Calculated properties

Ga3PSb2 (P3m1), selenium atom occupying a phosphorus lattice site (Se_P) (site 1 of 2), site fraction 1/6 by vdW-DF-C09 (remark: doubtful: it includes the strain energy of another functional's geometry) -> substitution energy -0.18 eV
ordered InP0.5Sb0.5, (11-20) film, around 9 Å thick, {110} surface in the parent cubic setting, substitutional As on the outermost Sb sites by DFT-HSE06 -> electron affinity 3.82 eV
SnGe2N4 (Cc), aluminum atom occupying a germanium lattice site (Al_Ge) (site 2 of 2), site fraction 1/8 by DFT (LDA) -> net spin moment of the cell 0.999 μB, largest spin moment on one atom 0.116 μB
ordered SnS0.5Se0.5 (R-3m), (11-20)-oriented surface, 6.2 Å slab by DFT-PBEsol -> mean distance to the nearest neighbour 2.791 Å, distance between the film's outermost nuclei 3.952 Å, shortest distance between two atoms 2.714 Å
GaAlPAs (R3m), neutral phosphorus interstitial (P_i), relative to the pure elements, supercell of 28 atoms by DFT (LDA) (remark: doubtful: it includes the strain energy of another functional's geometry) -> formation energy 2.71 eV
ScGaO3 (R32) by DFT-PBEsol -> formation energy -2.75 eV/atom
HfGeSi4N8 (Pm) by HSE06@PBE -> calculated band gap 4.22 eV
Sc2O2Se (I4/mmm), neutral oxygen vacancy (V_O), supercell of 25 atoms by DFT-PBEsol -> calculated widest gap near the Fermi level 0.986 eV, calculated gap between filled and empty levels 0.107 eV